{"formula": "Si substituting for Ti at the coincidence interface of C54 TiSi2(001) with Ta-terminated WC-type TaN(0001)", "case": "area per antisite 1.38 nm², commensurate at 7:19 surface cells, twist angle of 4.2°, in-plane strains of -1.2% and -1.8% in TaN, lattice axes labelled a < b < c", "xc": "r²SCAN", "remark": "this method missed its lab check; an idealized interface, with no sites tried inside the TaN; the host has moments that may be an artifact; the conductor would break within itself first", "Rice-Wang change in the work of separation per antisite atom (negative if embrittling) (antisite atom on the TiSi2 fracture surface) [eV]": -0.56, "change in the work of separation per area (antisite atom on the TiSi2 fracture surface) [J/m²]": -0.07}
{"formula": "isolated slab with 8 metal-atom layers built from bulk ferroelectric Pca21 Hf₀.₅Zr₀.₅O₂ in the (110) orientation", "case": "polar axis: c, ordering: alternate Hf and Zr planes, adsorbates: none", "xc": "r2SCAN+rVV10", "remark": "not checked against measurements", "surface energy (mean of both faces) [J/m²]": 1.96, "energy relative to the bulk monoclinic (P21/c) phase [meV per cation]": 603.0, "energy of the crystal that it was cut from relative to the bulk monoclinic (P21/c) phase [meV per cation]": 39.3, "magnitude of the difference between its faces' vacuum levels [eV]": 0.00}